DFT results

HSE12 run on scandium oxide bromide (ScOBr), sheet finished: electron affinity χ = 3.02 eV